Computed values

With r2SCAN, we obtain for the recoil ejection of Cl from the surface of initially bare cubic TaN(100), then modified (N replaced by 3 Cl: 5.2 per nm²) (topmost Cl, bonded to 4 Ta atoms of the slab, initial velocity along the outward normal, 0.77 nm² supercell, T = 0 K) a mean Cl-Ta bond length between it and the substrate before the kick of 2.98 angstrom, a Bader partial charge on the recoil chlorine atom before it is kicked of -0.70 e and an average QTAIM charge of the Ta atoms directly bonded to it before the impulse of 1.38 e.